Computed values

Calculations on a (110)-oriented surface of TaGaO4 in I41md with r2SCAN meta-GGA yield a surface energy of 1.20 J/m2.
With r2SCAN meta-GGA, we obtain for cubic AlF3 a density of 3.00 g/cm³ and a cohesive energy of 5.42 eV/atom. In the lab, AlF3 (R-3c) shows a density of 3.197 g/cm³ (293 K) and a cohesive energy of 2067.5 kJ/mol (298 K, standard enthalpy of atomisation).
With r2SCAN meta-GGA, we obtain for Ta7AuLa8O32 in P1 an energy of formation of -3.26 eV/atom.
With r2SCAN meta-GGA, we obtain for LiCuAl2Ge4N8 in P1 a density of 5.04 g/cm³, an energy above competing phases of 31 meV/atom and a cohesive energy of 4.76 eV/atom.
Calculations on AlLaSrO4 in I4mm with r2SCAN meta-GGA yield a volume of 12.7 Å³/atom.
With r2SCAN+rVV10, we obtain for a (001)-oriented surface of GaRh4GeAs2 in Pm a surface energy of 1.85 J/m2.
Calculations on a (100)-oriented surface of Al2MgCaLi2N4 in P21 with r2SCAN meta-GGA yield a surface energy of 1.28 J/m2.
Calculations on a (112)-oriented surface of Al2Mn2Si in P4/nmm with r2SCAN meta-GGA yield a work function of 4.51 eV.
Calculations on beta′-RuNb with r2SCAN meta-GGA yield an energy of formation of -0.21 eV/atom.
Calculations on Zr3Sc2S9 in C2/m with r2SCAN meta-GGA yield a net moment of 0.00 μB/atom.
With r2SCAN meta-GGA, we obtain for Fe8Mn3Si5 in Pm-3m a density of 7.35 g/cm³, an energy above competing phases of 86 meV/atom, a cohesive energy of 4.61 eV/atom and a states at Fermi level of 0.36 per eV per atom.
With r2SCAN+U, we obtain for MnO in I-4m2 a density of 4.46 g/cm³ and an energy above competing phases of -56 meV/atom. Measurements on MnO (manganosite, Fm-3m) find a density of 5.46 g/cm³.
With r2SCAN meta-GGA, we obtain for Na2Cs in Fd-3m a bulk modulus of 4 GPa.
Calculations on CsGaS2-mC16 in C2/c with the study of doping limits (r2SCAN, against HSE06's band edges) yield a p-type doping limit above the valence-band top of 0.11 eV.
Calculations on Ti3Sc2Ge4 in Pnma with r2SCAN meta-GGA yield an energy of formation of -0.86 eV/atom.
With r2SCAN meta-GGA, we obtain for Os3Te2Se6 in R-3 a shear modulus of 67 GPa and a Young's modulus of 161 GPa.
With r2SCAN meta-GGA, we obtain for a neutral N vacancy in ThNH in R-3m (N-rich) a defect formation energy of 4.27 eV.
Calculations on AlNa4Se3 in C2/m with r2SCAN+rVV10 yield a volume of 24.6 Å³/atom.
With r2SCAN meta-GGA, we obtain for ordered MgIn0.2Ga1.2Al0.6Te4 in C2 a shear modulus of 17 GPa and a Young's modulus of 43 GPa.
Calculations on TlYO3 in Ibca with HSE06 hybrid DFT yield an energy of formation of -2.12 eV/atom.
With r2SCAN meta-GGA, we obtain for RuIr2 in P-3m1 an energy of formation of -0.02 eV/atom.
With r2SCAN+rVV10, we obtain for a (001)-oriented surface of Sn2Ca3Se5 in I4/mmm a surface energy of 0.45 J/m2.
Calculations on CuCrO4 in P21/c with r2SCAN+rVV10 yield a shear modulus of 35 GPa and a Young's modulus of 90 GPa.
With r2SCAN+U, we obtain for Ca16SmCu31O64 in P-1 (remark: 4f moments left out) a net moment of 0.00 μB/atom.
With RPBE, we obtain for the (11-20) surface of TiMnNi4Cu3Al5 in R3m (remark: on (11−20), N next to Cu and Ti, H to Ni and Ti) an energy of NH3's fragments side by side in RPBE of -0.87 eV.
Calculations on a (110)-oriented surface of Ti2MnO6 in P42/mnm with the study of adsorption in HSE06+D4 (starting from r2SCAN's structures) yield an adsorption energy of H by HSE06+D4 of -2.80 eV.
Calculations on Sc6GeC2Se3 in C2/m with RPBE yield an adsorption energy of N by RPBE of -0.86 eV.
With r2SCAN meta-GGA, we obtain for Rb3Ti8N12 in P-3m1 a volume of 13.0 Å³/atom.
Calculations on a (001)-oriented surface of SnZr3C2Sb in P21/m with r2SCAN meta-GGA yield a work function of 5.21 eV.
Calculations on Lu2OCl4 in P42/n with r2SCAN meta-GGA yield a volume of 22.3 Å³/atom.
Calculations on TeS2 in P-3m1 with rev-vdW-DF2 yield a volume of 24.3 Å³/atom.
With r2SCAN meta-GGA, we obtain for the (10-10) surface of La2SnO in P3121 a surface energy of 0.78 J/m2.